First-principles data

monoclinic O6PdY2Zn (P21/c)
functional: r2SCAN + SOC
magnitude of the valence-band spin splitting: 0.00 meV
valence-band spin-splitting coefficient α: 0.00 eV Å
spin splitting ΔCB: 0.00 meV
SOC-induced spin-splitting parameter α (conduction band): 0.00 eV Å

monoclinic AcGeO5Y (C2/c)
functional: r2SCAN + SOC
magnitude of the valence-band spin splitting: 0.00 meV
valence-band spin-splitting coefficient α: 0.00 eV Å
spin splitting ΔCB: 0.00 meV
SOC-induced spin-splitting parameter α (conduction band): 0.00 eV Å

monoclinic AgCl3HRb (C2/m)
functional: r2SCAN + SOC
magnitude of the valence-band spin splitting: 0.00 meV
valence-band spin-splitting coefficient α: 0.00 eV Å
spin splitting ΔCB: 0.00 meV
SOC-induced spin-splitting parameter α (conduction band): 0.00 eV Å

tetragonal ClCs4HSe (I4mm)
functional: r2SCAN + SOC
magnitude of the valence-band spin splitting: 0.00 meV
spin splitting ΔCB: 0.00 meV

triclinic C7H9Cl4Hg2NO (P-1)
functional: r2SCAN + SOC
magnitude of the valence-band spin splitting: 0.00 meV
valence-band spin-splitting coefficient α: 0.00 eV Å
spin splitting ΔCB: 0.00 meV
SOC-induced spin-splitting parameter α (conduction band): 0.00 eV Å

monoclinic Al2NaO12P3Rb2 (P21/c)
functional: r2SCAN + SOC
magnitude of the valence-band spin splitting: 0.00 meV
valence-band spin-splitting coefficient α: 0.00 eV Å
spin splitting ΔCB: 0.00 meV
SOC-induced spin-splitting parameter α (conduction band): 0.00 eV Å

2H-I2Pb (P-3m1)
functional: r2SCAN + SOC
magnitude of the valence-band spin splitting: 0.00 meV
valence-band spin-splitting coefficient α: 0.00 eV Å
spin splitting ΔCB: 0.00 meV
SOC-induced spin-splitting parameter α (conduction band): 0.00 eV Å

triclinic Bi2F12Hg (P-1)
functional: r2SCAN + SOC
magnitude of the valence-band spin splitting: 0.00 meV
valence-band spin-splitting coefficient α: 0.00 eV Å
spin splitting ΔCB: 0.00 meV
SOC-induced spin-splitting parameter α (conduction band): 0.00 eV Å

orthorhombic Br5CsTl4 (Immm)
functional: r2SCAN + SOC
magnitude of the valence-band spin splitting: 0.00 meV
valence-band spin-splitting coefficient α: 0.00 eV Å
spin splitting ΔCB: 0.00 meV
SOC-induced spin-splitting parameter α (conduction band): 0.00 eV Å

monoclinic CsO4PbV (P21/m)
functional: r2SCAN + SOC
magnitude of the valence-band spin splitting: 0.00 meV
valence-band spin-splitting coefficient α: 0.00 eV Å
spin splitting ΔCB: 0.00 meV
SOC-induced spin-splitting parameter α (conduction band): 0.00 eV Å

Mg0.5Zn0.5SiO3 orthopyroxene
functional: r2SCAN + SOC
magnitude of the valence-band spin splitting: 0.00 meV
valence-band spin-splitting coefficient α: 0.00 eV Å
spin splitting ΔCB: 0.00 meV
SOC-induced spin-splitting parameter α (conduction band): 0.00 eV Å

Ca2MgSb2 (Cmc21)
functional: r2SCAN + SOC
magnitude of the valence-band spin splitting: 16 meV
valence-band spin-splitting coefficient α: 0.53 eV Å
spin splitting ΔCB: 0.00 meV
SOC-induced spin-splitting parameter α (conduction band): 0.06 eV Å